Sc₄CON₂ [R3̄m, No. 166]
functional: r2SCAN
formation energy: -2.11 eV per atom

CuAgO₂ [I4₁/a, No. 88]
functional: r2SCANh
formation energy: -0.43 eV per atom